Calculated properties

Formula & Symmetry & System & Method & Remark & Electron effective mass m* [m_0] \\
\hline
LiGaO2 & Pna2_1, No. 33 & - & r2SCAN meta-GGA & - & 0.42 \\
Zn3CdO4 & P-43m & - & DFT (PBE) & - & 0.07 \\
NiClI & R3m, No. 160 & - & r2SCAN+rVV10 & - & 1.74 \\
perovskite BaZrS3 & - & - & DFT (PBEsol) & - & 0.27 \\
Zn6AlGa3O12 & Pm, No. 6 & - & DFT-LDA & - & 0.21 \\
YScIn2Al8N12 & Cm, No. 8 & - & DFT (PBE) & - & 0.29 \\
Ga2TeSe & R3m, No. 160 & - & optB88-vdW & doubtful: the gap is so narrow that the bands may be inverted & 0.07 \\
Ba6SnSiO10 & I-42m, No. 121 & - & r2SCAN meta-GGA & - & 0.61 \\
Al4Sb2AsP & P-42m, No. 111 & - & PBEsol+D3(BJ) & - & 0.13 \\
CdI2-type MgI2 & P-3m1, No. 164 & atomically thin sheet, 1 layer & GLLB-SC & - & 0.39 \\
Sn3SSe5 & Cm, No. 8 & - & r2SCAN+D3(BJ) & - & 0.34 \\
Ga2Al3P2As3 & Imm2, No. 44 & - & DFT (PBE) & doubtful & 0.38 \\
HfSn2S2Se4 & Cm & - & PBE+rVV10L & - & 1.17 \\
Mg2SnGeO4 & Pm, No. 6 & - & DFT (PBE) & doubtful & 0.60 \\
Sr6AlGaN6 & P-6, No. 174 & - & PBE+D3(BJ) & - & 0.20 \\
Sn3SiO8 & C2, No. 5 & - & r2SCAN meta-GGA & - & 0.31 \\